Simulation summary

Task: estimate the LDA result for C incorporated on the Si sublattice in Ti$_{2}$Si [I4/mcm] (1 in every 8 substituted).
Answer: density of electronic states g(E) within roughly 0.4 eV on either side of the Fermi level 0.712 states/eV per atom

Q: What does HLE17 give for the (311) alpha-Cr surface (film thickness 6.4 Å)?
A: The workfunction is 4.3 eV.
In the lab, Cr (Im-3m) shows a work function of 4.6 eV (average value).

Q: What does r²SCAN+SOC give for the (101) Sc$_{4}$WRu$_{5}$ surface [P4/mmm] (film thickness 12.3 Å)?
A: The workfunction is 3.4 eV.

Q: What does GGA-PBEsol give for a neutral Sc-on-Ir antisite defect (site 1 of 2) in Sc$_{5}$Ir$_{4}$Ga [P4/mmm] (supercell of 40 atoms)?
A: The mean outward displacement of first-shell atoms from the defect site is 0.094 Å and the largest displacement of a host atom is 0.102 Å.

Task: estimate the HSE06 result for MoGaO$_{4}$ [I4$_{1}$md].
Answer: maximum spin magnetic moment on a single atom 0.623 μ_B

Task: estimate the rev-vdW-DF2 result for Rb$_{2}$PdF$_{6}$ [Fm-3m] (remark: doubtful: it includes the strain energy of another functional's geometry).
Answer: heat of formation -2.2 eV atom⁻¹

Task: estimate the GGA-PBEsol result for MnNb$_{5}$Ge$_{2}$ [P-4m2].
Answer: heat of formation -0.3 eV atom⁻¹

Task: estimate the LDA result for the (010) Rh$_{4}$NiZn surface [C2/m] (film thickness 15.7 Å) (remark: doubtful: it includes the strain energy of another functional's geometry).
Answer: surface energy γ 3.2 J/m²

Q: What does HSE06 give for HfPd6Zn5 [Cmmm]?
A: The computed energy band gap is 0.0 eV.

Task: estimate the GGA-PBEsol result for IrCuZnGa [I-4m2].
Answer: heat of formation -0.2 eV atom⁻¹

Q: What does r²SCAN give for Zr substituting for V in A15 V3Au [Pm-3n] (1 in 24) (remark: doubtful)?
A: The density of electronic states g(E) within roughly 0.4 eV on either side of the Fermi level is 1.060 states/eV per atom, the spin polarization near the Fermi level is 9.36 %, the total spin moment m$_{s}$ of the cell is 5.997 μ_B and the maximum spin magnetic moment on a single atom is 1.460 μ_B.

Task: estimate the r²SCAN result for PdPt$_{3}$In$_{4}$ [Im-3m].
Answer: volume 18 Å3/atom

Task: estimate the r²SCAN result for Ti5WMn4 [P4/mmm].
Answer: bulk modulus 194 GPa

Task: estimate the GGA-PBEsol result for Al$_{5}$AsTeSe$_{3}$ [Imm2].
Answer: volume 20 Å3/atom

Task: estimate the r²SCAN+SOC result for the (110) MgHfZn$_{2}$ surface [Fm-3m] (film thickness 6.9 Å).
Answer: density of electronic states g(E) within roughly 0.2 eV on either side of the Fermi level 0.496 states/eV per atom

Q: What does MS1 give for the (100) W$_{2}$Mo$_{8}$Cr surface [C2/m] (film thickness 7.6 Å) (remark: doubtful: it includes the strain energy of another functional's geometry)?
A: The surface energy γ is 3.7 J/m².